DFT results

CaFe2Al3 (P4/mmm), +2.25% shear strain between [110] and [001]
functional: rev-vdW-DF2
magnetic moment per atom: 0.2 μ_B/atom

intermetallic BaCa₄Cd (P4/mmm, No. 123), (001) in-plane biaxial strain of +3%
functional: DFT (r2SCAN)
remark: doubtful
strain energy Es: 5.426 meV per atom

Cd₂Mg₂STe₃ (Cm, No. 8)
functional: DFT (r2SCAN)
remark: without LO-TO splitting
ω_max(Γ): 280 cm⁻¹

Cu₃AlGa₂O₆ (copper aluminum gallium oxide) (C2/m, No. 12)
functional: HISS
electron effective mass: 0.57 m_0